First-principles data

* the reaction Al(N(CH3)2)3* → Al(N(CH3)2)2* + N(CH3)2* on Al/Ni-terminated NiAl(110) precovered with 3.0 CH2CHCH2 per nm², 1.64 nm² cell: harmonic transition-state theory on r²SCAN+rVV10//rev-vdW-DF2 (remark: the same calculation in rev-vdW-DF2 missed its lab check on clean surfaces' barriers; the layer rearranges into a higher form than its reference, and a lower one may exist; may be too fast, as any rise to the separated fragments isn't counted) log10 of the rate constant of the forward reaction in s⁻¹ at 200 °C 4.1, log10 of the rate constant of the forward reaction in s⁻¹ at 300 °C 5.8, log10 of the rate constant of the forward reaction in s⁻¹ at 400 °C 7.0, base-10 logarithm of the reaction probability per incident gas molecule at 300 °C, if not blocked by the layer -0.8
* Si0.5Ge0.5(100)-(2×1), with one Cl on each dimer atom, surface Ge atom (bonded to H and 3 Si; 2.0 Å below the adsorbate-free surface's top heavy atom) beside reacted trisilylamine (split into ClH8NSi3 (with Cl from the slab, with no bond to the surface) and H (on Ge)), coverage 0.82 per nm²: r²SCAN+rVV10 (remark: one random arrangement of the alloy; other products may be lower) bond distance R(Ge–H) 1.53 angstrom, minimum Ge–Si bond length 2.40 angstrom, largest bonded Ge–Si distance 2.45 angstrom
* aluminum arsenide (space group F-43m), S_As at the Al core of the 30° Shockley partial dislocation, Burgers vector 1/6⟨112⟩, line along ⟨110⟩, glide plane (111), core structure: glide set, with its core atoms paired along the line, one defect per 16.1 Å of line: HSE06 on r²SCAN geometries (remark: not checked against measurements) ground-state charge of the core-segregated defect with EF at the middle of the band gap 1 e, lowest-formation-energy charge state in the bulk crystal, EF at midgap 1 e
* the reaction C2H5* → C2H4* + H* on Al/Ru-terminated RuAl(110): RPBE//rev-vdW-DF2 (remark: not checked against measurements) ΔEr (each adsorbed species calculated separately) -0.42 eV
* N diffusion along the coincidence interface of Ir(111) with Si-terminated 3C-SiC(111), matched at 4:3 surface cells, rotated by 30°, SiC strained by 1.9% and 1.9%: PBEsol (remark: the same calculation in r2SCAN missed its lab check; an idealized interface) nitrogen interstitial migration energy in the [-101] direction 1.83 eV, nitrogen interstitial migration energy in the [1-21] direction 1.83 eV
* NH2 adsorbed on hydroxylated monoclinic ZrO2(001), with 7.5 bridging OH per nm², coverage 0.93 per nm², intact: r²SCAN+rVV10 (remark: not checked against measurements) Ead (negative values indicate attraction to the surface) -1.01 eV
* amorphous WO3, reaction W-O + HCl → W-Cl + H-O of one molecule with one W-O bond, at one 1.7 Å bond picked for a low transition state, with the attacked W bonded to 5 O, and the leaving O to 1 W: r²SCAN+rVV10 (remark: a learned potential made the glass; its cells are open ones, with large voids; the attacked bond doesn't fully break) calculated Eg (Γ point, TS) 2.64 eV, calculated cell bandgap at the Γ point after the reaction 2.60 eV
* interstitial O near the interface of amorphous Al2O3 on monolayer MoS2, 0.4 Å into the monolayer MoS2 from interface 1, bonded to 1 S at charge 0, bonded to 2 Al + 1 H at charge -2: HSE06+D3(BJ) (remark: one site in one model; one charge is only metastable; includes a wider rearrangement of the stack; the defect moves or rebonds away from this site; not converged with the cell's size; its depth differs with its charge; this method missed its lab check; includes rebonding) configuration-coordinate difference ΔQ between the 0 and -2 charge states 11.3 amu^½ Å
* alpha-quartz GeO2 (space group P3121), Al on Ge's site next to Si on Ge's site, charge -1, atom: O with 1 Si at 1.59 Å and 1 Al at 1.74 Å, 1.6 Å from the defect: r²SCAN ΔSCF (remark: such values missed their lab check) ΔEB(O 1s) relative to the perfect crystal -1.61 eV, initial-state component of the oxygen 1s XPS chemical shift, referenced to the defect-free host -2.28 eV, screening contribution to the O 1s binding-energy shift with respect to the pristine crystal 0.67 eV
* gas-phase ligand exchange Ni(acac)2 + SiCl4 → Ni(acac)Cl + SiCl3OC(CH3)(CHC(CH3)(O)), acac: acetylacetonate: ωB97M-V//ωB97X-D3(BJ) Eckart tunneling correction factor for the highest transition state at 100 °C 1, Eckart tunneling correction factor for the highest transition state at 200 °C 1, Eckart tunneling correction factor for the highest transition state at 300 °C 1, Eckart tunneling correction factor for the highest transition state at 400 °C 1
* wurtzite aluminum nitride (space group P6_3mc), Zn_Al–Zr_Al center, charge 0, atom: Zr with 4 N at 2.01 to 2.05 Å, part of the defect: r²SCAN Zr Bader charge q (ground state) 2.27 e
* gaseous ZnS, name: zinc monosulfide: G0W0@ωB97X-D3(BJ)//ωB97X-D3(BJ) (remark: not checked against measurements) binding energy of occupied level 2 counted down from the HOMO, degenerate levels counted once 11.0 eV, binding energy of occupied level 3 counted down from the HOMO, degenerate levels counted once 18.0 eV, binding energy of occupied level 4 counted down from the HOMO, degenerate levels counted once 18.5 eV, binding energy of occupied level 5 counted down from the HOMO, degenerate levels counted once 20.2 eV
* the aqueous equilibrium [Ta(C2H3O2)2(OH)3] + H2O ⇌ [TaO(C2H3O2)2(OH)2(H2O)]⁻ + H⁺, ligand, in any protonation state: acetate: ωB97M-V/SMD//B3LYP-D4 with no outer waters and a literature proton hydration energy (remark: this method missed its lab check; the method's mean absolute error on like measurements is 4.1 log units) pKa (25 °C) 3.6, ΔG° of reaction at 25 °C 20.4 kJ/mol
* interfacial Zn in coherently matched Ir(111)/Ru(0001), in place of iridium at 3.3 Å from the interface, solute coverage of one atom per 0.77 nm², 1 surface cells matched to 1, twisted by 0°, ruthenium under 0.5% and 0.5% strain: r²SCAN (remark: not checked against measurements; an idealized interface, with no sites tried inside the Ru) energy of the segregated solute minus that of the solute on a substitutional site in bulk Ir -0.01 eV
* Ruddlesden-Popper phase Ba4Ti3O10, (001) film, 0% biaxial, Fmm2, axes from the ideal Ruddlesden-Popper cell, labelled a ≤ b: LDA (remark: the same calculation in PBEsol on the r2SCAN+rVV10 structure missed its lab check) optical relative permittivity parallel to a 5.87, optical dielectric constant along the b axis 5.87, c-axis electronic dielectric constant 5.75
* amorphous ternary oxide containing indium and gallium in a mole ratio of 1 to 2, 14 non-hydroxyl O atoms (those within 4 Å of the defect) at interstitial H (charge +1; as a hydroxyl; nearest metals Ga at 2.3 Å, Ga at 2.4 Å, In at 2.8 Å, Ga at 3.0 Å and Ga at 3.0 Å): r²SCAN (remark: not checked against measurements; a learned potential made the glass; without the cell's charged background, about 0.2 eV higher per unit of positive charge) average defect-induced change in the initial-state O 1s binding energy of the same atoms 0.15 eV